Simulation summary

The band of the N-H stretch of weakly hydrogen-bonded NH2 bonded to Hf and Si (the lower in wavenumber of 2 such; one mode per cell) at the reacting site after the step N-H* + Hf(NEtMe)4 → N-Hf(NEtMe)3* + HNEtMe on α-cristobalite SiO2(101) with 4.9 NH2 per nm² (1.6 nm² cell) was studied in r2SCAN+rVV10 (remark: one of several forms of this termination; the product may have lower forms), where its ⟨d⟩ of the stretching bonds equals 1.027 Å, its longitudinal Cartesian force constant between the bonded atoms equals 36.8 eV/Å² and its H···N hydrogen-bond length equals 2.35 Å.